* TiVC in I-42d, (110) surface, 9.7 Å film: MACE-MPA-0 (machine-learned potential) specific surface energy 2.95 J m⁻²
* In$_{2}$Te in C2/m, no. 12, (110) facet, 12.4 Å thick: hybrid DFT (HSE06) (remark: doubtful: it includes the strain energy of another functional's geometry) specific surface energy 0.25 J m⁻²
* Sr$_{2}$Sb$_{2}$Te in I4/mmm, no. 139, (101) facet, 16.6 Å thick: PBEsol+D3(BJ) (remark: doubtful: it includes the strain energy of another functional's geometry) specific surface energy 0.75 J m⁻²
* La3RhNi2Sn3 in P-62m, (10-10) surface, 6.4 Å film: BEEF-vdW (remark: doubtful: it includes the strain energy of another functional's geometry) specific surface energy 1.13 J m⁻²
* Y4ScSe4 in I4/m, (110) surface, 6.2 Å film: SevenNet-l3i5 (machine-learned potential) specific surface energy 0.55 J m⁻²
* CaRh$_{2}$B$_{2}$ in Fddd, no. 70, (010) facet, 9.2 Å thick: DFT (r2SCAN) specific surface energy 1.83 J m⁻²
* LiVSi2O6 in C2/c, (110) surface, 12.5 Å film: r2SCAN+D3(BJ) specific surface energy 1.19 J m⁻²
* Ba$_{5}$Sr$_{2}$Au$_{2}$ in P-3m1, no. 164, (11-20) facet, 8.9 Å thick: MACE-MPA-0 (machine-learned potential) specific surface energy 0.30 J m⁻²
* Pd$_{6}$Au$_{5}$Ag in P2/m, no. 10, (001) facet, 6.9 Å thick: DFT (PBEsol) specific surface energy 1.33 J m⁻²
* Hf$_{3}$MnIr$_{2}$ in P4/mmm, no. 123, (110) facet, 9.2 Å thick: r2SCAN+rVV10 (remark: doubtful: it includes the strain energy of another functional's geometry) specific surface energy 2.05 J m⁻²
* Mn$_{2}$Pd$_{3}$ in I4/mmm, no. 139, (001) facet, 15.5 Å thick: BLYP (remark: not the ground state; doubtful: it includes the strain energy of another functional's geometry) specific surface energy 0.85 J m⁻²
* MgAu8Ga2 in C2/m, (001) surface, 12.4 Å film: DFT (PBEsol) specific surface energy 0.96 J m⁻²
* FePd3Cu in Cmcm, (001) surface, 7.7 Å film: DFT (r2SCAN) specific surface energy 1.83 J m⁻²
* BaAuZn$_{2}$Si in I4mm, no. 107, (100) facet, 8.8 Å thick: DFT (PBEsol) specific surface energy 0.88 J m⁻²
* LaPt3Sb in I4mm, (100) surface, 10.4 Å film: DFT (r2SCAN) specific surface energy 1.05 J m⁻²
* YMnGe in P4/nmm, no. 129, (001) facet, 14.3 Å thick: MACE-MPA-0 (machine-learned potential) specific surface energy 0.78 J m⁻²
* Zr$_{2}$ZnIn in P4/mmm, no. 123, (110) facet, 6.4 Å thick: DFT-LDA (remark: doubtful: it includes the strain energy of another functional's geometry) specific surface energy 1.81 J m⁻²
* Ru2Co2NiAl5 in R-3m, (11-20) surface, 4.1 Å film: DFT (r2SCAN) (remark: doubtful) specific surface energy 2.36 J m⁻²
* LiBaGaP$_{2}$ in C2/m, no. 12, (100) facet, 21.6 Å thick: r2SCAN+D3(BJ)-ATM (remark: doubtful: it includes the strain energy of another functional's geometry) specific surface energy 1.09 J m⁻²
* RhCoP in P4/nmm, no. 129, (100) facet, 8.7 Å thick: DFT (PBEsol) specific surface energy 2.33 J m⁻²
* SrZn$_{2}$InGa in I4mm, no. 107, (100) facet, 8.8 Å thick: DFT (PBEsol) specific surface energy 0.92 J m⁻²
* PtSi$_{2}$ in Pnnm, no. 58, (010) facet, 12.0 Å thick: HSE12+SOC (remark: doubtful: it includes the strain energy of another functional's geometry) specific surface energy 1.54 J m⁻²
* V3PN in Cmcm, (110) surface, 8.8 Å film: DFT (r2SCAN) specific surface energy 2.23 J m⁻²
* Sr$_{2}$ZnPAs in P2$_{1}$/m, no. 11, (100) facet, 14.1 Å thick: hybrid DFT (HSE06) specific surface energy 0.39 J m⁻²